Computed values

Be2TaVB2 (P-6m2), Mo atom occupying a vanadium lattice site, 1 in 4 | DFT-PBEsol | density of states within about 0.4 eV of the Fermi level 0.182 states/eV per atom